First-principles data

According to r2SCAN+rVV10, Cl2 O1 Ru1 in Immm has a current spin polarization along the optimal direction of 0.0 %, a maximum altermagnetic spin splitting of 0.00 eV and an avg. altermagnetic splitting ΔE_avg of 0.000 eV.
According to r2SCAN+U, Sr2MnVO6 in Fm-3m has a maximum atomic magnetic moment μ_max of 3.40 μ_B, a μ0M of 0.00 T, a modulus of the electron spin polarization P(EF) of 0.0 % and an energy by which FM order is favored over the best competing order of -6 meV per magnetic atom.
According to HSE, MgNiFeO4 in Imma has an Eg^HSE06 of 0.75 eV.
At the r²SCAN level, chalcopyrite BeCN₂ shows a density ρ of 3.34 g/cm3, an energy relative to competing phases of 69 meV per atom and a cohesion energy of 5.71 eV atom⁻¹.
At the GGA-PBE level, Hf1 Mg1 O3 in R-3 shows a magnetization M of 0.00 Bohr magnetons per atom.
At the r2SCAN+rVV10 level, CsSrBr3 in Pnma shows a density ρ of 3.84 g/cm3, an energy relative to competing phases of 19 meV per atom and a cohesion energy of 3.72 eV atom⁻¹.
According to r2SCAN+U, Ge1 Mg1 Ni1 O4 in Imma has a cell volume per atom of 10.3 Å^3/atom.
According to r²SCAN, Mg1 Na3 Ni4 O8 in C2/m has a calculated minimum vertical gap between the valence and conduction bands of 0.53 eV.